Simulation summary

Task: estimate the r2SCAN+rVV10 result for Tl2NpI2Cl4 in C2/m.
Answer: Np–Cl nearest-neighbor distance 2.59 angstrom, Np–I nearest-neighbor distance 3.02 angstrom and Tl–Cl nearest-neighbor distance 3.32 angstrom

Q: What does DFT (r2SCAN) give for TaV2B6 in P6/mmm?
A: The avg. Bader charge (Ta) is 1.58 e, the avg. Bader charge (V) is 1.30 e and the avg. Bader charge (B) is -0.70 e.

Task: estimate the r2SCAN shifted to the HSE06 gap result for SrLuSi4N7 in P63mc.
Answer: refractive index in the long-wavelength limit 2.12, optical permittivity ε_opt 4.51, refractive index n (λ = 589 nm) 2.17, long-wavelength refractive-index anisotropy 0.010, Δn at 589 nm 0.013 and Abbe coefficient 36

Task: estimate the DFT (r2SCAN) result for the Mössbauer signal from 189Os nuclei in Rb2BaOs2O7 in I4/mmm.
Answer: Os Mössbauer isomer shift with respect to the ¹⁸⁹Ir source 0.35 mm/s

Q: What does r2SCAN+rVV10 give for Ba3Sb4Se9 in P21/c?
A: The E_hull is 1 meV atom⁻¹, the E_coh is 3.76 eV/atom, the crystal density is 5.46 g/cm3 and the SOC-corrected formation energy is -1.120 eV/atom.

Q: What does r2SCAN+U give for Cs8Fe2O7 in P21/c?
A: The effective mass of electrons is 0.53 m_e.

Task: estimate the r2SCAN+rVV10 result for PtN2S2 in C2/m.
Answer: per-atom electron population of the occupied Pt(5d) states 8.2, VBM-referenced center of mass of the occupied Pt 5d partial DOS -3.53 eV, per-atom electron population of the occupied N(2p) states 3.0, VBM-referenced center of mass of the occupied N 2p partial DOS -5.69 eV, per-atom electron population of the occupied S(3p) states 4.3 and VBM-referenced center of mass of the occupied S 3p partial DOS -2.76 eV

Q: What does DFT (r2SCAN) give for BaSrSn in Pnma?
A: The Vzz(Ba) is 5.68 ×10²¹ V/m², the asymmetry parameter of the electric field gradient at Ba is 0.41, the modulus of the barium nuclear quadrupole coupling e²Qq/h is 32.4 MHz, the highest pure quadrupole resonance frequency of barium is 16.7 MHz, the Vzz(Sr) is 1.81 ×10²¹ V/m² and the asymmetry parameter of the electric field gradient at Sr is 0.12.

Task: estimate the r2SCAN+U result for NiRhF6 in R-3.
Answer: spontaneous magnetization 0.37 T

Q: What does DFT (r2SCAN) give for NbAu8Al2 in C2/m?
A: The average interband ε₂ between 800 and 2500 nm is 55.

Q: What does DFT (r2SCAN) give for LiAgIn2S4 in I-42m?
A: The mh* (ab plane) is 0.94 m_e and the hole effective mass along c is 1.6 m_e.

Task: estimate the DFT (r2SCAN) result for Ti2VZn in P4/mmm.
Answer: asymmetry parameter of the electric field gradient at Zn 0.00, modulus of the zinc nuclear quadrupole coupling e²Qq/h 4.48 MHz and highest pure quadrupole resonance frequency of zinc 1.35 MHz

Task: estimate the r2SCAN+rVV10 result for Zn3PCl3 in Pm.
Answer: electron density-of-states effective mass 0.31 m_e, effective density of states for electrons at T = 300 K 4.4e+18 cm^-3, ΔE to next CB 0.62 eV, effective mass of holes 0.47 m_e, mdh* 1.0 m_e and valence band effective density of states Nv at 300 K 2.7e+19 cm^-3

Task: estimate the DFT (r2SCAN) result for Li4BeO3 in Cc.
Answer: heat of formation -2.21 eV/atom

Task: estimate the DFT (r2SCAN) result for Pd5Se2 in C2/c.
Answer: single-crystal elastic constant C44 37.1 GPa, single-crystal elastic constant C55 23.2 GPa, single-crystal elastic constant C66 29.1 GPa, single-crystal elastic constant C15 -2.5 GPa, single-crystal elastic constant C25 17.9 GPa and single-crystal elastic constant C35 8.4 GPa

Q: What does r2SCAN+rVV10 give for Sc5SbTe4 in I4/m?
A: The Vzz(Sb) is 3.84 ×10²¹ V/m², the asymmetry parameter of the electric field gradient at Sb is 0.00, the modulus of the antimony nuclear quadrupole coupling e²Qq/h is 50.4 MHz, the highest pure quadrupole resonance frequency of antimony is 15.1 MHz, the Vzz(Te) is 0.97 ×10²¹ V/m² and the asymmetry parameter of the electric field gradient at Te is 0.38.

Task: estimate the r2SCAN+U+rVV10 result for CsNiBr3 in P63/mmc.
Answer: avg. Bader charge (Cs) 0.86 e, avg. Bader charge (Ni) 1.02 e and avg. Bader charge (Br) -0.63 e

Task: estimate the DFT (r2SCAN) result for CrSnSe2 in P1.
Answer: hole effective mass at 17° from [10−1] 0.48 m_e, hole eff. mass (3° from a) 1.1 m_e and effective mass of holes at 14° to the ac-plane normal 4.2 m_e

Q: What does DFT (r2SCAN) give for Gd3CuAl3Ge2 in P-62m?
A: The per-atom electron population of the occupied Gd(5d) states is 2.3, the Gd 5d-band center vs. EF (occupied states) is -2.55 eV, the per-atom electron population of the occupied Gd(4f) states is 7.0, the Gd 4f-band center vs. EF (occupied states) is -5.29 eV, the per-atom electron population of the occupied Cu(3d) states is 9.7 and the Cu 3d-band center vs. EF (occupied states) is -3.77 eV.

Task: estimate the r2SCAN+rVV10 result for La6P3Se2S in C2/m.
Answer: avg. Bader charge (La) 1.64 e, avg. Bader charge (P) -1.84 e, avg. Bader charge (Se) -1.42 e and avg. Bader charge (S) -1.48 e

Q: What does hybrid DFT (HSE06) give for BaFe2F7 in P-1?
A: The calculated bandgap is 1.15 eV.

Q: What does DFT (r2SCAN) give for Ru3RhGa4 in Pmmm?
A: The bulk elastic modulus is 223 GPa.

Q: What does DFT (r2SCAN) give for KLi2Ga2Ge2 in R-3m?
A: The ε2^inter(0.5 eV) is 1.1, the ε2^inter(0.75 eV) is 2.5, the ε2^inter(1 eV) is 4.8, the ε2^inter(1.25 eV) is 6.9, the ε2^inter(1.5 eV) is 12 and the ε2^inter(2 eV) is 15.

Q: What does r2SCAN+U give for CrWMoO6 in P-31c?
A: The heat of formation is -2.19 eV/atom.